First-principles data

ScInAl2O6 (R3) by SevenNet-0 (machine-learned potential) (remark: without LO-TO splitting) -> highest optical phonon frequency at Γ 665 cm-1